We ran rVV10 on V2SnPtS8 (space group P3m1) and found that its minimum optical phonon frequency ω_min at the Γ point (imaginary modes negative) is -138.4 cm^-1.